Calculated properties

Q: What does r2SCAN give for the (100) facet of tetragonal Sn4PSe3 in I4/mmm, no. 139 (14.5 Å slab)?
A: The density of states within about 0.2 eV of the Fermi energy is 0.355 states/eV per atom.

Task: estimate the r2SCAN result for tetragonal LaRuIn5 in P4/mmm, no. 123.
Answer: lattice parameter a 4.698 Å and lattice parameter c 7.683 Å

Q: What does PBEsol give for the (010) facet of monoclinic WIrRh in P21/m, no. 11 (8.7 Å slab)?
A: The workfunction is 5.22 eV.

Q: What does BEEF-vdW give for Bi replacing Ge in a sheet of TaGeTe4 (substituted fraction x = 1/6) (remark: doubtful: the cells may differ in a second way, such as a distortion that only some of them made, so their differences needn't come from the stated change)?
A: The density of states within about 0.4 eV of the Fermi energy is 0.345 states/eV per atom.

Task: estimate the r2SCAN result for orthorhombic Fe6PdNi5 in Cmmm, no. 65.
Answer: K_0 193 GPa

Q: What does r2SCAN give for orthorhombic Mg2AgAuO4 in Cmmm, no. 65?
A: The density of states within about 0.4 eV of the Fermi energy is 0.292 states/eV per atom, the isotropic shear modulus μ (Hill approximation) is 57.54 GPa, the Young's modulus (Voigt–Reuss–Hill average) is 152.4 GPa, the Hill-averaged Poisson ratio is 0.325, the isotropic aggregate V_P is 5.496 km s⁻¹ and the polycrystalline transverse sound velocity is 2.801 km s⁻¹.

Task: estimate the PBEsol result for the (001) facet of A15 iron in Pm-3n, no. 223 (5.0 Å slab).
Answer: net magnetic moment μ 2.47 Bohr magnetons per atom

Task: estimate the r2SCAN+rVV10 result for a 2D sheet of monoclinic tin(II) iodide in C2/m, no. 12 (2L).
Answer: energy of cleavage 0.18 J m⁻²

Task: estimate the r2SCAN result for a neutral missing Ba atom (12-fold site) in trigonal Ba6RhSb2 in P31m, no. 157 (27-atom host supercell).
Answer: density of states within about 0.4 eV of the Fermi energy 0.695 states/eV per atom

Q: What does optPBE-vdW give for a neutral Se vacancy (site 3 of 4) in Ta3ReSe8 in Imm2 (24-atom cell, from the pure elements) (remark: doubtful: it includes the strain energy of another functional's geometry)?
A: The E_form is 2.39 eV.

Q: What does LDA give for the (010) facet of monoclinic Si5CGe4 in Cm, no. 8 (3.7 Å slab)?
A: The calculated E_g is 0.79 eV.

Task: estimate the HSE06 result for the (100) surface of CaPt3P in I4mm (6.0 Å film) (remark: doubtful).
Answer: density of states within about 0.2 eV of the Fermi energy 0.327 states/eV per atom

Task: estimate the r2SCAN result for Bi replacing Sn in tetragonal Zn2SnSiN4 in I-4, no. 82 (substituted fraction x = 1/5).
Answer: lattice parameter a 4.604 Å, lattice parameter c 9.001 Å, mean distance between the dopant and its 4 nearest neighbours 2.212 Å and relative change in volume per atom 1.407 %

Q: What does r2SCAN give for the (110) facet of cubic Cs2InCrI6 in Fm-3m, no. 225 (16.6 Å slab) (remark: not the ground state)?
A: The net magnetic moment μ is 0.30 Bohr magnetons per atom.

Task: estimate the TASK result for the (100) facet of tetragonal Pt2AgGa2 in P4/mbm, no. 127 (3.7 Å slab).
Answer: workfunction 4.63 eV

Task: estimate the r2SCAN result for neutral Pd on the Ga site in trigonal Mg3Y3PdGa2 in P31m, no. 157 (27-atom host supercell).
Answer: density of states within about 0.4 eV of the Fermi energy 0.699 states/eV per atom

Q: What does DD-r2SCANH give for Hf substituting for Ag in AgInTe2 in I-42d (1 in 10) (remark: doubtful: the k-mesh, or the interpolation on it, may be too coarse)?
A: The net magnetic moment of the simulation cell (spin only) is 1 μ_B and the largest atomic spin magnetic moment is 0.496 μ_B.

Task: estimate the rev-vdW-DF2 result for a neutral missing Nb atom (next to 4 Nb and 4 Ti) in cubic TiNb3 in Fm-3m, no. 225 (Ti-rich environment, 32 atoms per supercell) (remark: doubtful: it includes the strain energy of another functional's geometry).
Answer: E_form 2.40 eV

Q: What does r2SCAN give for Pt replacing Ni in tetragonal PdNiGe in P4/nmm, no. 129 (substituted fraction x = 1/8)?
A: The density of states within about 0.4 eV of the Fermi energy is 0.215 states/eV per atom.

Q: What does MS1 give for the (001) facet of low-temperature orthorhombic sodium cyanide in Pmmn, no. 59 (9.7 Å slab) (remark: doubtful: it includes the strain energy of another functional's geometry)?
A: The E_surf is 0.46 J m⁻².

Task: estimate the r2SCAN result for the (0001) surface of CrRu3 in P63/mmc (8.4 Å film).
Answer: E_surf 2.56 J m⁻²

Q: What does PBEsol give for In replacing Si (4-fold site) in orthorhombic La2Pt4AlSi3 in C222, no. 21 (substituted fraction x = 1/9)?
A: The density of states within about 0.4 eV of the Fermi energy is 0.553 states/eV per atom.

Q: What does TM give for cubic Fr2TlRhF6 in Fm-3m, no. 225 (remark: doubtful: it includes the strain energy of another functional's geometry)?
A: The ΔE_f is -2.25 eV/atom.

Q: What does r2SCAN+SOC give for a neutral B interstitial in CaPd2P2 in P2/m (30-atom cell, from the pure elements) (remark: doubtful: it includes the strain energy of another functional's geometry)?
A: The E_form is 2.21 eV.